DFT results

Hf₄InN₃ [No. 194], P dopant on a N site (PN) (site 2 of 2), 1 in 18 | r²SCAN | a: 3.235 Å | c-axis length: 25.42 Å | average nearest-neighbor distance at the 6-coordinate dopant site: 2.401 Å | lattice volume change on a per-atom basis: 1.884 %
Sr₃Au₂Rh₂Ge₄ [No. 12] | PBEsol | density of states within about 0.4 eV of the Fermi energy: 0.457 states/eV per atom
TiCoSn [No. 194], neutral Ti on the Co site (TiCo), 36-atom cell | LDA | density of states within about 0.4 eV of the Fermi energy: 0.927 states/eV per atom
K₂SBrCl₅ [No. 107] | MS0 | theoretical VBM–CBM gap: 2.07 eV
ordered ScTe₀.₅S₀.₅ [No. 194], (11-20)-oriented surface, 9.5 Å film | PBEsol | surface formation energy: 1.07 J m-2
Ga₄Al₄Te₃Se₅ [No. 156], Sb dopant on a Te site (SbTe) (site 1 of 3), 1 in 9 | MACE-MPA-0+D3(BJ) (machine-learned potential) | energy of substitution: 1.01 eV
Hf₆CN₂ [No. 162] | PET-OMAD-S (machine-learned potential) | V/N: 15.4 Å³/atom
Y₂Ni₄ZnAs₃ [No. 115], neutral Ni vacancy (VNi) (site 3 of 3), 30-atom cell | r²SCAN | density of states within about 0.4 eV of the Fermi energy: 0.557 states/eV per atom
Y₆CuSe₃S₂ [No. 12], (0 1 0)-oriented surface, 5.9 Å film | r²SCAN | average nearest-neighbor distance: 2.737 Å | film thickness (nucleus to nucleus): 4.276 Å | shortest interatomic distance: 2.616 Å
Pd7Ni5, (100) film, about 11 Å thick, with Co for the outermost Ni | HSE06 | theoretical VBM–CBM gap: 0.00 eV
rock salt scandium monosulfide [No. 225], Li dopant on a Sc site (LiSc), 25% Li | r²SCAN | density of states within about 0.4 eV of the Fermi energy: 0.273 states/eV per atom
MgZn2Se3 [I-4m2] | PBEsol | electron effective mass: 0.12 m₀
Mg₂Zn₂CdO₅ [No. 44] | SevenNet-0 (machine-learned potential) | heat of formation: -1.84 eV atom⁻¹
Fe₂PdNi [No. 139], (1 0 0)-oriented surface, 7.2 Å film | PBEsol | net spin moment: 1.69 μB per atom
RbLiRuF₆ [No. 149], (11-20)-oriented surface, 5.3 Å film | r²SCAN | average nearest-neighbor distance: 1.918 Å | shortest interatomic distance: 1.689 Å
Zr₃ZnO [No. 63] | LDA (remark: doubtful: it includes the strain energy of another functional's geometry) | heat of formation: -1.42 eV atom⁻¹
rock salt strontium sulfide [No. 225], (1 1 0)-oriented surface, 8.4 Å film | r²SCAN | EA: 1.59 eV
Ni6InSb [P4/mmm], neutral Sb-on-Ni antisite (next to 8 Ni and 4 Sb), 32-atom cell, from the pure elements | LDA (remark: doubtful: it includes the strain energy of another functional's geometry) | formation enthalpy: 2.33 eV
Rh3Bi2S2 [R-3m], Mn substituting for Rh, 1 in 12 | PBEsol | energy of substitution: 0.33 eV
Ca₂BiS [No. 166], (11-20)-oriented surface, 8.0 Å film | r²SCAN (remark: doubtful) | density of states within about 0.2 eV of the Fermi energy: 0.285 states/eV per atom
LiF₂H [No. 194], neutral H vacancy (VH), 32-atom cell | WC | net spin magnetization integrated over the cell: 1 μB | largest single-site spin moment (m_max): 0.368 μB
K₂SCl₆ [No. 12] | PET-OMAD-S (machine-learned potential) (remark: without LO-TO splitting) | highest-frequency Γ mode without LO–TO splitting: 362 cm⁻¹
MgZnRhO₄ [No. 74], Ir dopant on a Rh site (IrRh), 1 in 4 | r²SCAN | a: 5.910 Å | b: 6.099 Å | c-axis length: 8.387 Å | average nearest-neighbor distance at the 6-coordinate dopant site: 1.987 Å | lattice volume change on a per-atom basis: 0.541 %
Pt₂Ag₃ [No. 166], (10-11)-oriented surface, 7.2 Å film | PET-MAD-S 1.6 (machine-learned potential) | surface formation energy: 1.43 J m-2
Sc₄Pd₂Ag [No. 166], (0001)-oriented surface, 14.8 Å film | HSE06 | work function: 2.76 eV
Pd₄Au₃Al [No. 139], (1 0 0)-oriented surface, 6.1 Å film | WC (remark: doubtful: it includes the strain energy of another functional's geometry) | surface formation energy: 1.72 J m-2
cadmium cyanamide [No. 166], Pb dopant on a Cd site (PbCd), 1 in 13 | M08-SO | theoretical largest spacing between adjacent energy levels near the Fermi level: 6.078 eV | theoretical E_LUMO − E_HOMO: 6.078 eV
TiSn₂PtSe₈ [No. 10], neutral Pt on the Se site (PtSe) (next to 2 Sn and 1 Ti), 24-atom cell, from the pure elements | rev-vdW-DF2 (remark: doubtful: it includes the strain energy of another functional's geometry) | formation enthalpy: 0.81 eV
Ca₂LaY [No. 99], (1 1 0)-oriented surface, 5.3 Å film | vdW-DF-cx | work function: 1.79 eV
Ca3InNSb2 [Immm], Te substituting for Sb, 1 in 10 | r²SCAN | density of states within about 0.4 eV of the Fermi energy: 0.105 states/eV per atom
Sn3ZnO4 [Amm2], sheet, 2 layers | HSE06+D3 (remark: doubtful) | EA: 2.54 eV
Sr₂Au₃Ag [No. 8], (0 1 0)-oriented surface, 4.7 Å film | HSE06 | work function: 3.84 eV